Computed values

crystal	case	theory	remark	⁷¹Ga NMR quadrupolar coupling parameter C_Q [MHz]	EFG asymmetry parameter η
low-density amorphous InGaZnO4 (5.24 g/cm³)	Ga atom (neighbours O at 1.85, 1.92, 1.99 and 2.00 Å; H at 1.65 Å; nearest metal In at 3.08 Å; 1.65 Å from the defect) at interstitial H (charge -1; as H on metal; nearest metals Ga at 1.6 Å, In at 2.0 Å, Ga at 2.9 Å, Ga at 3.1 Å and Ga at 3.1 Å)	LAK on r²SCAN geometries	such values missed their lab check; a learned potential made the glass; usually not the lowest form at this charge	-7.2	0.85